Computed values

* reaction 2 Ru(chd)(CO)3(g) + 3 SiH2I2(g) → Ru2Si3(s) + 2 chd(g) + 6 CO(g) + 3 H2(g) + 3 I2(g), chd: 1,3-cyclohexadiene: r2SCAN+rVV10//rev-vdW-DF2 (remark: this method missed its lab check, putting depositions too far uphill) electronic energy change of the reaction, ΔE 6.87 eV, Gibbs reaction energy at 200 °C, all gases at 1 bar each 0.79 eV, Gibbs reaction energy at 300 °C, all gases at 1 bar each -0.36 eV, Gibbs reaction energy at 400 °C, all gases at 1 bar each -1.50 eV
* free pair of neutral carbon and mercury atoms, lowest electronic state found, positive if the Hg end is positive: scalar-relativistic r2SCAN electric dipole moment at an internuclear distance of 1.8 Å 2.56 D, electric dipole moment at an internuclear distance of 2 Å 2.58 D
* V_O defect in amorphous In-Ga-Zn oxide, In/Ga/Zn = 1/3/2, mean over O sites bonded to 1 In + 2 Zn: r²SCAN (remark: a learned potential made the glass; not checked against measurements) energy relative to the mean O site, charge state +2 -0.33 eV
* 3C-CSi (#216), Taᵢ: HSE06 shortest Ta–C bond length, q = +5 1.96 angstrom, shortest Ta–C bond length, q = +4 1.96 angstrom, shortest Ta–C bond length, q = +3 1.87 angstrom, shortest Ta–C bond length, q = +2 1.91 angstrom, shortest Ta–C bond length, q = +1 1.89 angstrom, shortest Ta–C bond length, q = 0 1.89 angstrom